{"compound": "monoclinic K2ZnPbO4", "space_group": "P2/m", "method": "HSE06", "volume [Å³ per atom]": 14}
{"compound": "monoclinic GeSSe", "space_group": "Cc", "method": "optB88-vdW", "remark": "doubtful", "hole effective mass mh* harmonically averaged over directions [m₀]": 0.673}
{"compound": "tetragonal TiVGe", "space_group": "I4/mmm", "method": "PET-OMat-S (machine-learned potential)", "volume [Å³ per atom]": 15}
{"compound": "rhombohedral Al3BP4", "space_group": "R3m", "method": "r2SCAN", "volume [Å³ per atom]": 18}
{"compound": "tetragonal V5RuGe2", "space_group": "P-4m2", "method": "WC", "density of states within about 0.2 eV of the Fermi energy [states/eV per atom]": 0.539}
{"compound": "rhombohedral LiAgTa2S6", "space_group": "R3", "method": "r2SCAN", "heat of formation [eV per atom]": -0.9}
{"compound": "Hf2MoPd", "space_group": "Fm-3m", "method": "PBEsol", "remark": "without LO-TO splitting", "ω_max(Γ) [1/cm]": 193}
{"compound": "monoclinic Ba2LaZrO6", "space_group": "C2/m", "system": "-2.4% [010] uniaxial strain", "method": "MACE-MPA-0 (machine-learned potential)", "volume [Å³ per atom]": 17}
{"compound": "orthorhombic CaCoOS", "space_group": "Cmc21", "method": "SCAN+rVV10", "magnetic moment per atom [μ_B/atom]": 0.0}
{"compound": "rhombohedral InGaZnO4", "space_group": "R3m", "system": "biaxially strained by +2% in the (0001) plane", "method": "PET-OMat-S (machine-learned potential)", "strain energy per atom [meV/atom]": 6.875, "average in-plane stress (σxx + σyy)/2 (tensile > 0) [GPa]": 4.354}
{"compound": "tetragonal Ba4Si3O10", "space_group": "I4/mmm", "method": "MACE-MPA-0 (machine-learned potential)", "lowest q = 0 optical phonon frequency ν_opt (minus sign if imaginary) [1/cm]": -270.0}
{"compound": "rhombohedral ordered GeS0.2Se0.4Te0.4", "space_group": "R-3m", "method": "PBEsol", "heat of formation [eV per atom]": -0.2}
{"compound": "monoclinic Ti2Cu", "space_group": "P21/m", "method": "PET-MAD-S 1.6 (machine-learned potential)", "remark": "doubtful", "Hill shear modulus [GPa]": 45.11, "polycrystalline Young's modulus (Hill) [GPa]": 119.2, "Poisson's ratio νH in the Hill approximation": 0.321, "longitudinal wave velocity of the polycrystalline aggregate [km s⁻¹]": 5.413, "S-wave velocity of the polycrystalline material [km s⁻¹]": 2.777, "Debye temperature ΘD from the average sound velocity [K]": 374.9}
{"compound": "hexagonal CoNiAs", "space_group": "P-62m", "method": "PBEsol+DMFT", "computed bandgap [eV]": 0.0}
{"compound": "trigonal Mo3SSe5", "space_group": "P3m1", "method": "rVV10", "heat of formation [eV per atom]": -0.4}
{"compound": "trigonal AlB2P3", "space_group": "P3m1", "method": "HSE06", "lowest q = 0 optical phonon frequency ν_opt (minus sign if imaginary) [1/cm]": 121.7}
{"compound": "Hf3VN", "space_group": "Pm-3m", "system": "on the lattice of Hf3TiN", "method": "rSCAN", "magnetic moment per atom [μ_B/atom]": 0.0}
{"compound": "Ag2Zn3", "space_group": "R-3m", "method": "MS-B86bl", "density of states within about 0.2 eV of the Fermi energy [states/eV per atom]": 0.209}
{"compound": "HfTi3", "space_group": "P4/mmm", "method": "PBEsol", "remark": "doubtful", "total EPC strength λ": 1.621, "electron mean free path at room temperature [nm]": 1.454}
{"compound": "Ti5Pd", "space_group": "P4/mmm", "method": "BLYP", "remark": "doubtful: it relaxed to a cell whose proportions differ from the given one's by over 8%", "heat of formation [eV per atom]": -0.2}
{"compound": "tetragonal CaZn2SiAs", "space_group": "I4mm", "method": "r2SCAN", "density of states within about 0.2 eV of the Fermi energy [states/eV per atom]": 0.307, "polarization-averaged intraband plasma energy [eV]": 4.939, "Drude plasma frequency for light polarized in the basal plane [eV]": 3.321, "c-axis Drude plasma frequency [eV]": 7.149, "direction-averaged ρλ [10⁻¹⁶ Ω m²]": 16.38, "product of resistivity and electron mean free path in the ab plane [10⁻¹⁶ Ω m²]": 33.64}
{"compound": "LuAlO3", "space_group": "P21/m", "method": "PBEsol", "volume [Å³ per atom]": 13}
{"compound": "anatase-type ZrO2", "space_group": "I41/amd", "system": "biaxially strained by +2.4% in the (110) plane", "expt.": "unstrained ZrO2 (phase not stated): thermal conductivity = 2 W/(m K) (typical value), thermal conductivity = 0.0195 W/(cm K) (ceramic, 298 K)", "method": "r2SCAN", "lowest q = 0 optical phonon frequency ν_opt (minus sign if imaginary) [1/cm]": 112.9, "direction-averaged lattice contribution to the thermal conductivity at room temperature [W/mK]": 13.43, "κL (⊥ c, 300 K) [W/mK]": 15.95, "mean κ_lat of the monoisotopic crystal at room temperature [W/mK]": 13.56}
{"compound": "rhombohedral VSe2", "space_group": "R-3m", "method": "r²SCAN+D3(BJ)-ATM", "density of states within about 0.4 eV of the Fermi energy [states/eV per atom]": 0.588, "spin polarization ratio near the Fermi energy [%]": 77.98, "largest single-site spin moment (m_max) [μ_B]": 1.300}
{"compound": "K2BiOF5", "space_group": "I4mm", "method": "HSE06", "heat of formation [eV per atom]": -2.2}
{"compound": "hexagonal BaBr2", "system": "+3% [1-100] uniaxial strain, lateral dimensions fixed", "method": "r2SCAN", "static dielectric constant": 13}
{"compound": "AsSeCl", "space_group": "P3m1", "method": "MS0", "remark": "doubtful: it includes the strain energy of another functional's geometry", "heat of formation [eV per atom]": -0.4}
{"compound": "rhombohedral ordered Sn0.4Si0.2Ge0.4", "space_group": "R3m", "method": "PBEsol", "density of states within about 0.4 eV of the Fermi energy [states/eV per atom]": 0.084, "highest phonon frequency at q = 0 for the cell used in the calculation [1/cm]": 369.4, "alloy formation enthalpy from the R3m parent compounds Sn2Si3 and Sn2Ge3 [meV/atom]": 2.361}
{"compound": "monoclinic K2GaYO4", "space_group": "P2/m", "method": "HSE06", "average nearest-neighbor distance at the 6-coordinate Y site [Å]": 2.253}
{"compound": "tetragonal BaMgAu2Zn", "space_group": "I-4m2", "method": "optB86b-vdW", "volume [Å³ per atom]": 24}
{"compound": "tetragonal LiAuCl2", "space_group": "I-42d", "method": "r²SCAN+D3(BJ)", "electron band mass [m₀]": 0.43}
{"compound": "Sr4SnTe5", "space_group": "I4/mmm", "system": "+1.5% uniaxial strain along [001], other dimensions held", "method": "PBEsol", "lowest q = 0 optical phonon frequency ν_opt (minus sign if imaginary) [1/cm]": -53.21}